Within HSE, a (110) slab of NbAlC [P4/nmm, tetragonal] (8.9 Å thin film) is found to have a work function Φ of 3.73 eV.
Within GGA-PBEsol, a (100) slab of NbIr₂Cu [I4/mmm, tetragonal] (7.9 Å thin film) is found to have a work function Φ of 4.71 eV.
Within vdW-DF3-opt2, a (112̄0) slab of Sc₄InSnC₂ [P6̄m2, hexagonal] (5.0 Å thin film) is found to have a work function Φ of 3.60 eV.
Within HSE03, the (100) surface of Ca3Mg2Al7 [C2/m] (4.6 Å film) is found to have a work function Φ of 3.44 eV.